{"formula": "amorphous In-Ga-Zn oxide (In:Ga:Zn = 1:4:1)", "case": "Ga atom (bonded to 4 O; 3.84 Å from the defect) at an O vacancy (charge 0; the missing O was bonded to 1 In and 2 Ga; nearest metals Ga at 1.6 Å, Ga at 1.7 Å, In at 2.0 Å, Ga at 3.0 Å and Ga at 3.3 Å)", "xc": "LAK on r²SCAN geometries", "remark": "such values missed their lab check; a learned potential made the glass; the sign means little, as η is near 1", "⁷¹Ga NMR quadrupolar coupling parameter C_Q [MHz]": 13.4}
{"formula": "a-InGaZnO4 cooled at a rate of 270 × 10¹² K/s", "case": "Ga atom (bonded to 4 O; 3.41 Å from the defect) at an O vacancy holding one H (charge +1; as H on metal; the missing O was bonded to 1 In, 1 Ga and 1 Zn; nearest metals Ga at 2.0 Å, In at 2.1 Å, Zn at 2.7 Å, In at 3.1 Å and Ga at 3.4 Å)", "xc": "r2SCAN", "remark": "such values missed their lab check; a learned potential made the glass", "⁷¹Ga NMR quadrupolar coupling parameter C_Q [MHz]": -13.1, "asymmetry parameter η of the electric field gradient tensor": 0.36}
{"formula": "amorphous gallium zinc oxide with an atomic Ga:Zn ratio of 5:1", "case": "Ga atom (bonded to 4 O; 2.40 Å from the defect) at interstitial H (charge -1; as a hydroxyl; nearest metals Ga at 2.4 Å, Ga at 2.6 Å, Ga at 2.6 Å, Ga at 2.8 Å and Zn at 2.8 Å)", "xc": "HSE06 on r²SCAN geometries", "remark": "such values missed their lab check; a learned potential made the glass; it may ionize in a larger cell; metals trap two of the electrons, and in HSE06 such forms are almost never as stable as charge +1; includes a lasting rearrangement of the glass", "⁷¹Ga NMR quadrupolar coupling parameter C_Q [MHz]": 8.1}
{"formula": "amorphous indium gallium zinc oxide with an atomic ratio of In:Ga:Zn = 5:1:6", "case": "Ga atom (bonded to 4 O; 3.78 Å from the defect) at interstitial H (charge +1; as a hydroxyl; nearest metals Zn at 2.6 Å, Ga at 2.7 Å, Zn at 2.8 Å, Zn at 2.8 Å and In at 2.9 Å)", "xc": "LAK on r²SCAN geometries", "remark": "such values missed their lab check; a learned potential made the glass; the sign means little, as η is near 1", "⁷¹Ga NMR quadrupolar coupling parameter C_Q [MHz]": 24.1}